Simulation summary

WC run on tetragonal Zr3Ti2Ag in P4/mmm (remark: doubtful: it includes the strain energy of another functional's geometry) finished: formation energy from the elements = 0.0 eV/atom